DFT results

With GGA-PBEsol, we obtain for gamma-copper monoiodide (F-43m) (at 2 GPa) (remark: doubtful) a change in volume of -4.068 %.
With PET-OMAD-S+D3(BJ) (machine-learned potential), we obtain for ordered Ca₂PCl₀.₅Br₀.₅ (P2/m) a bulk modulus of 41 GPa.
Calculations on double perovskite MgLa₂GeO₆ (at 15 GPa) with r²SCAN yield a volume of 10.9 Å³ per atom.
Calculations on TiVCSi (Pmm2) with HSE yield a volume of 12.4 Å³ per atom.
With SevenNet-0 (machine-learned potential), we obtain for Pd₃Al (P6₃/mmc) (remark: without LO-TO splitting) a highest zone-center phonon of 204 cm⁻¹.
With PET-OMat-S (machine-learned potential), we obtain for Ca₃YAl₈ (P3m1) a lowest optical phonon at the zone centre (negative if imaginary) of 115.2 cm⁻¹.
Calculations on Rb₂AgTlI₄ (P2/m) (at the lattice parameters of Rb₂KTlI₄) with DFT-LDA (remark: without LO-TO splitting) yield a highest zone-center phonon of 123 cm⁻¹.
With GGA-PBEsol, we obtain for BeHgSi₂P₄ (I-4) an elastic Debye temperature of 438.7 K.
With r²SCAN+D3(BJ), we obtain for Na3Li3H4At2 (C222) a theoretical band gap of 3.59 eV.
With Stillinger-Weber (force field), we obtain for ordered Cd₀.₇₅Zn₀.₂₅Se₀.₆₂₅Te₀.₃₇₅ (P3m1) a lowest optical phonon at the zone centre (negative if imaginary) of 21.61 cm⁻¹.
With GGA-PBEsol, we obtain for LaFe2Al (R-3m) a longitudinal speed of sound in a polycrystal of 4.714 km/s, a transverse speed of sound in a polycrystal of 2.440 km/s and an elastic Debye temperature of 306.8 K.
With HSE06+D3(BJ), we obtain for ordered In₀.₅Ga₀.₅I₃ (C2) (at the lattice parameters of InGaAt₆) (remark: without LO-TO splitting) a highest zone-center phonon of 177 cm⁻¹.
Calculations on ordered InP₀.₄As₀.₆ (Cm) (at 6 GPa) with r²SCAN+D3(BJ)-ATM yield a volume of 25.0 Å³ per atom.
Calculations on ordered KSe₀.₇₅S₀.₂₅ (P3m1) with PET-OMAD-S (machine-learned potential) yield a volume of 31.8 Å³ per atom.
With rev-vdW-DF2, we obtain for 1T''-niobium(IV) telluride a density of states within about 0.4 eV of the Fermi level of 0.456 states/eV per atom.
With WC, we obtain for ordered MgSi₀.₅Ge₀.₅O₃ (C2/m) (remark: doubtful: it includes the strain energy of another functional's geometry) an energy of mixing from MgSiO3 and MgGeO3 in the Cmcm structure of 9.307 meV/atom.